First-principles data

- Ba3MnO4 (Pmn21): r2SCAN+rVV10 magnetic moment 0.00 μB per atom
- O4Sr2Zr (Cmce): DFT (r2SCAN) magnetic moment 0.00 μB per atom
- LiNi2O6Te (R3): DFT (r2SCAN) magnetic moment 0.00 μB per atom
- AuBrCs2O (C2221): r2SCAN+rVV10 magnetic moment 0.00 μB per atom